Calculated properties

compound  space group  system  theory  remark  result
monoclinic HfO2  P21/c  N_i, net spin moment: 0 μB for charge +1, 1 μB for charge 0, metastable defect configuration for charge +1  HSE06  a lower electronic state was found; such values missed their lab check  relaxation energy (charge +1, from the geometry of charge 0) 2.13 eV
β-Si3N4  P63/m  Au on Si's site, net spin 1 μB at charge -2 and 0 μB at charge -3  r²SCAN  such values missed their lab check  relaxation energy (charge -2, from the geometry of charge -3) 0.96 eV; Huang Rhys factor (charge -2, from the geometry of charge -3) 47; effective phonon energy (charge -2, along the -2/-3 configuration coordinate) 17 meV; relaxation energy (charge -3, from the geometry of charge -2) 0.90 eV; Huang Rhys factor (charge -3, from the geometry of charge -2) 40; effective phonon energy (charge -3, along the -2/-3 configuration coordinate) 18 meV